First-principles data

r2SCAN+rVV10 run on bare TiO₂ anatase (101) surface, surface Ti atom (bonded to 6 O; 1.4 Å below the surface's top heavy atom; one of 6 alike) finished: minimum bond distance r_min(Ti–O) = 1.84 Å, longest Ti–O bond = 2.09 Å